First-principles data

- gold nickel oxide (AuNiO₂) [C2/c]: DFT (r2SCAN) mean Au-site bond distance (CN = 2) 2.033 Å